DFT results

[LAK on r²SCAN geometries] a-InGaZnO4 (low density, 5.24 g/cc), Ga atom (bonded to 5 O; 3.91 Å from the defect) at interstitial H (charge +1; as a hydroxyl; nearest metals Ga at 2.5 Å, Zn at 2.5 Å, Zn at 2.9 Å, In at 3.1 Å and In at 3.4 Å) (remark: such values missed their lab check; a learned potential made the glass; the sign means little, as η is near 1): quadrupole coupling C_Q of ⁷¹Ga = -12.2 MHz